Computed values

At the r²SCAN+rVV10 level, a 3-atom In cluster on Ru(0001), with a full layer of H in fcc hollows (lowest in energy among the flat-lying isomers) shows a shortest In-In distance within the cluster of 3.34 Å, a shortest distance to a surface H atom of 2.27 Å, a net Bader charge on the cluster of 1.28 e, a net Hirshfeld spin moment on the cluster of 0.0 μB and an adhesion energy against the free cluster frozen in this shape (positive if bound) of 5.03 eV.
According to r²SCAN+rVV10, one CO molecule on free-standing monolayer h-BN with a ten-atom hole (two fused rings) whose 8 rim atoms each carry one H (the relaxed defect's two sides differ, and one is called the upper) has a zero-point correction to the energy relative to the free gas (at the transition state for passing through) of 0.024 eV.
According to BEEF-vdW on rev-vdW-DF2 geometries, an ordered monolayer of the alcohol C12H26O (R-OH → RO* + ½ H2, R = dodecyl) on bare Mo(110) (3.58 molecules per nm², 1 per cell) (remark: not checked against measurements) has a reaction energy per molecule (from the uncoated surface and the gas, negative if favourable) of -2.18 eV and a work function of the uncoated surface of 4.79 eV.
According to DFT (r2SCAN), a freestanding 1.29-nm-thick (100)-oriented thin film of NiAl (Pm-3m, #221) (9 atomic layers, Al-terminated on both sides, ordered O adlayer of 6.1 atoms/nm² on the top surface, T = 300 K, transport along [010], projected onto atomic spheres) has a share of the ballistic conductance (on the adsorbed O) of 2.5 %, a share of the ballistic conductance (layer 1 from the top, Al) of 2.4 %, a share of the ballistic conductance (layer 2 from the top, Ni) of 22.6 %, a share of the ballistic conductance (layer 3 from the top, Al) of 2.1 %, a share of the ballistic conductance (layer 4 from the top, Ni) of 23.9 % and a share of the ballistic conductance (layer 5 from the top, Al) of 2.1 %.
According to rev-vdW-DF2, H adatom overlayer on W(110) (1.14 nm² surface supercell) has a work function (0.9 per nm²) of 5.01 eV, a mean Bader charge per adsorbate (0.9 per nm²) of -0.46 e, a work function (2.6 per nm²) of 4.97 eV, a mean Bader charge per adsorbate (2.6 per nm²) of -0.46 e, a work function (5.3 per nm²) of 4.88 eV and a mean Bader charge per adsorbate (5.3 per nm²) of -0.46 e.
According to DD-RSH-CAM, W at the B position (W_B) in c-BAs has a distance from the W atom to its nearest neighbour, B (charge +1) of 2.09 Å, a displacement of the W atom from the lattice site (charge +1) of 2.05 Å, a distance from the W atom to its nearest neighbour, B (charge 0) of 2.10 Å, a displacement of the W atom from the lattice site (charge 0) of 2.04 Å, a distance from the W atom to its nearest neighbour, B (charge -1) of 2.10 Å and a displacement of the W atom from the lattice site (charge -1) of 2.06 Å.
According to ωB97M-V/SMD//B3LYP-D4 with 12 explicit outer waters, [CrCl2(OH)3(H2O)]²⁻ dissolved in water (octahedral coordination, spin quartet) has a total intrinsic atomic orbital charge on the outer waters of -0.61 e.
At the RPBE//rev-vdW-DF2 level, Al/Rh-terminated RhAl(110) with adsorbed Rh(C2H4)(PF3)2 (remark: the same calculation in rev-vdW-DF2 missed its lab check) shows a formation energy (against Rh(s), CH4(g), HF(g), PH3(g) and H2(g)) of -1.10 eV.
According to DFT (r2SCAN), Mn at an interstitial site (Mn_i) in c-Si (spin magnetic moments of 4 and 3 μB in charge states +1 and 0, respectively) (remark: such barriers missed their lab check, and real ones can be far lower) has a Marcus capture barrier (electron capture at charge +1) of 0.19 eV and a Marcus capture barrier (hole capture at charge 0) of 0.53 eV.
At the HSE06 on r²SCAN geometries level, an O atom (bonded to 1 Ga and 2 Zn; 3.20 Å from the defect) at an O vacancy (charge 0; the missing O was bonded to 1 In, 1 Ga and 2 Zn; nearest metals Ga at 1.7 Å, Zn at 1.7 Å, In at 1.8 Å, Zn at 2.3 Å and In at 3.4 Å) in amorphous In-Ga-Zn oxide (In:Ga:Zn = 1:1:2) (remark: such values missed their lab check; a learned potential made the glass) shows a quadrupole coupling C_Q of ¹⁷O of 4.45 MHz.
According to ωB97X-D3(BJ), gaseous CdBr⁻ (singlet, anion of: cadmium monobromide) has a Hirshfeld charge on the Cd atom of -0.30 e and a Hirshfeld charge on the Br atom of -0.70 e.
According to PBE0-D3(BJ), the gas-phase reaction ZrCpF3 → ZrCpF2 + F (remark: not checked against measurements) has a bond dissociation enthalpy at 298 K of 610.4 kJ/mol and a reaction entropy at 298 K and 1 bar of 161 J/(mol K).
At the hybrid DFT (HSE06) level, polar orthorhombic (Pca2_1) Hf0.5Zr0.5O2, Gd on 12.5% of cation sites, Ce on 6.25% of cation sites, compensating O vacancies on 3.12% of O sites (unstressed, one Hf13Zr13Gd4Ce2O62 special quasi-random structure, single-domain, long axis labelled 1, positive 3 along the polarization relative to the fluorite parent phase) (remark: not checked against measurements; the polar phase is strongly distorted; a more distorted form of the stress-free polar phase is lower) shows an elastic constant C44 of 71 GPa, an elastic constant C55 of 49 GPa and an elastic constant C66 of 69 GPa.
According to DFT (LDA), Nd-doped polar orthorhombic HfO2 (Pca2₁) with Nd on 12.5% of cation sites and charge-compensating vacancies on 3.12% of O sites (unstressed, one Hf28Nd4O62 special quasi-random structure, single-domain, long axis labelled 1, positive 3 along the polarization relative to the fluorite parent phase) (remark: not checked against measurements; the polar phase is strongly distorted) has an elastic constant C11 of 359 GPa, an elastic constant C22 of 414 GPa, an elastic constant C33 of 404 GPa, an elastic constant C23 of 150 GPa, an elastic constant C13 of 121 GPa and an elastic constant C12 of 145 GPa.
At the r²SCAN with HSE06 band edges level, P at an interstitial site (P_i) in LiNbO3-type LiTaO3 (using elemental reference phases for the atomic chemical potentials) (remark: a lower state may be missing; an unsure finite-size correction; not checked against measurements) shows a formation energy with Fermi level in mid gap of -1.00 eV and a most stable charge with Fermi level in mid gap of 5 e.
According to HSE06-D3(BJ)//r²SCAN+rVV10, the etch reaction ZrF4(s) + Hacac(g) → ZrF3(acac)(g) + HF(g) of ZrF4 (bulk) (C2/c) (remark: only r2SCAN+rVV10 has a lab check's verdict) has an overall reaction energy per atom removed of 2.06 eV.